First-principles data

- ZnAg4Mg2 [Cmmm]: DFT (r2SCAN) DOS(E_F) 0.30 per eV per atom